At the BEEF-vdW level, a thin (10-10)-oriented layer of Sc6Zr2Ag (~15 Å thick, indexed on the ordered crystal's axes) shows a computed bandgap energy of 0.00 eV.
According to HISS, a (110)-oriented Ag4Sn surface (I4/m, #87) (4.6-Å-thick slab) has a computed bandgap energy of 0.00 eV.
At the HSE03 level, a (100)-oriented ZnSe surface (Pmmn, #59) (6.0-Å-thick slab) shows a computed bandgap energy of 2.67 eV. As measured, bulk ZnSe (F-43m) has a band gap of 2.82 eV.
According to TM, MgZnPb6S6Se2 (Imm2, #44) has a computed bandgap energy of 0.25 eV.
At the DFT (PBEsol) level, MgLaIrGe2 (I-4m2) shows a computed bandgap energy of 0.00 eV.
According to DFT (PBEsol), a (100)-oriented Ti4VIr3 surface (I4/mmm, #139) (8.7-Å-thick slab) has a computed bandgap energy of 0.00 eV.
According to mTASK, the (101) surface of SrBe2P2 (I4/mmm) (10.5 Å film) has a computed bandgap energy of 1.88 eV.
At the DFT (PBEsol) level, a (110)-oriented NbO-type WN surface (3.9-Å-thick slab) shows a computed bandgap energy of 0.00 eV.
According to BEEF-vdW, In3Ga2AlN3As3 (Cm) has a computed bandgap energy of 0.00 eV.
According to optB88-vdW, a thin (110)-oriented layer of Sc5GeS4 (≈12-Å-thick layer, film plane {210} in the underlying cubic frame) has a computed bandgap energy of 0.00 eV.
At the DFT (PBEsol) level, a (110)-oriented Sc2TiZn3 surface (P4/mmm, #123) (4.6-Å-thick slab) shows a computed bandgap energy of 0.00 eV.
According to LDA+SOC, Ti3Te (Pm-3n, #223) has a computed bandgap energy of 0.00 eV.
According to optB86b-vdW, a (010)-oriented Th2Al2C3 surface (Pnnm, #58) (17.3-Å-thick slab) has a computed bandgap energy of 0.00 eV.
At the HSE06+D3 level, a sheet of Mg3Sn5O8 (Cmm2) (2 layers) shows a computed bandgap energy of 1.95 eV.
According to hybrid DFT (HSE06), a thin (010)-oriented layer of CaO3 (t ≈ 9 Å, outermost O atoms replaced with S) has a computed bandgap energy of 3.89 eV.
According to DFT (r2SCAN), a (010)-oriented MgSnZn2O4 surface (Cm, #8) (6.7-Å-thick slab) has a computed bandgap energy of 2.61 eV.
At the PBEsol+SOC level, Ca2Cr3O8 (C2/m, #12) shows a computed bandgap energy of 0.00 eV.
According to HISS, a (010)-oriented double perovskite MgLa2IrO6 surface (11.2-Å-thick slab) has a computed bandgap energy of 2.41 eV.
According to HSE12, Pb4CdS3Te2 (C2/m) has a computed bandgap energy of 1.20 eV.
According to hybrid DFT (HSE06), a (001)-oriented AuCuSeS3 surface (P2_1/m, #11) (7.6-Å-thick slab) has a computed bandgap energy of 1.45 eV.
At the hybrid DFT (HSE06) level, ZrAgAl (P6_3/mmc, #194) shows a computed bandgap energy of 0.00 eV.
According to OFR2, a (100)-oriented RbSnCl3 surface (P2_1/m, #11) (10.9-Å-thick slab) has a computed bandgap energy of 3.27 eV.
According to hybrid DFT (HSE06), the (110) surface of ScHfCoZn (P4mm) (4.5 Å film) has a computed bandgap energy of 0.00 eV.
According to DFT (r2SCAN), a (100)-oriented Rh3CuGa4 surface (I4/mmm, #139) (8.0-Å-thick slab) has a computed bandgap energy of 0.00 eV.